First-principles data

α-gallium nitride, vacancy–As complex (V(Ga)–As(N)), most favourable atomic arrangement for each defect charge | DD-r2SCAN (remark: not checked against measurements) | (3-/2-) triple acceptor level above the valence band: 3.35 eV | rate of change with pressure of ET − EV for the (-2/-3) level: 29 meV/GPa | d(EC − ET)/dp, -2/-3 level: 9 meV/GPa
densified glassy SiO2, one NH3 molecule, at the TS, bottleneck of one cell, ring = 8 Si + 8 O, d(bottleneck center–nearest atom) = 1.74 Å in the unperturbed host, guest–host d_min = 1.82 Å for H···O | r2SCAN+rVV10 (remark: the glass is a bond-switching model; one of the path's saddles is unconfirmed, so the barrier may be too low; a lower path may be missing) | harmonic vibrational frequency of the guest's 7th highest mode with the glass atoms frozen: 890 cm⁻¹ | harmonic vibrational frequency of the guest's 8th highest mode with the glass atoms frozen: 770 cm⁻¹ | harmonic vibrational frequency of the guest's 9th highest mode with the glass atoms frozen: 590 cm⁻¹ | harmonic vibrational frequency of the guest's 10th highest mode with the glass atoms frozen: 400 cm⁻¹ | harmonic vibrational frequency of the guest's 11th highest mode with the glass atoms frozen: 270 cm⁻¹
Nb/N co-substituted polar orthorhombic HfO2, Nb at 6.25% of the cation sublattice and N at 3.12% of the anion sublattice, at zero stress, single quasirandom Hf30Nb2O62N2 supercell without domain walls, tensor axes: 1 long axis, 3 along P (P = 0 in fluorite) | HSE06 (remark: not checked against measurements) | piezo coefficient d33: -1.4 pm/V | piezo coefficient d31: -5.4 pm/V | piezo coefficient d32: -1.9 pm/V | piezo coefficient d15: -4.7 pm/V | piezo coefficient d24: 6.4 pm/V | effective piezoelectric coefficient d33,f of a clamped film along c: -3.24 pm/V
monoclinic zirconia, Se dopant on an O site (Se(O)), Wyckoff position 4e, coordinated by 3 Zr and 1 O at 2.21 Å on average, Δμi = 0 for all elements (elemental references) | r2SCAN with HSE06 band edges (remark: not checked against measurements) | energy of defect formation with the Fermi level at the gap centre: 6.31 eV | lowest-formation-energy charge state at midgap: 0.00 e
rearranged bare monoclinic HfO2(001) after adsorption of 11.4 HCl/nm², lateral cell area of 1.05 nm² | r2SCAN+rVV10 (remark: a rebuilt layer, which a real surface needn't reach) | change in vacuum level on surface modification, aligned to the potential in the slab interior: 0.30 eV
e + NOI → I + NO+ + 2e (dissociative ionization, gas phase) | ωB97M-V//ωB97X-D3(BJ) (remark: not checked against measurements) | Eth (thermochemical, 0 K): 9.77 eV
reaction HCl* → Cl* + H* on Al-terminated θ-CuAl2(001) precovered with 9.6 Cl per nm², simulation cell of 1.46 nm² in the surface plane | RPBE//rev-vdW-DF2 (remark: the surface itself rearranges; the layer has a lower arrangement that the search missed; may include a further rebuilding of the surface) | ETS − EIS, with the adsorbed reactant as initial state: 0.89 eV
(10-14) facet of NiCl2, reaction Ni(CH3)* + Cl* + CH4(g) → Ni(CH3)2* + HCl(g) at a top Ni atom (originally bonded to 5 Cl), lateral cell area of 1.44 nm² | RPBE//r2SCAN+rVV10 (remark: not checked against measurements; another spin state is close in energy; includes a rearrangement of the surface; its electronic state is in doubt) | reaction energy for uptake of the ligand: 0.99 eV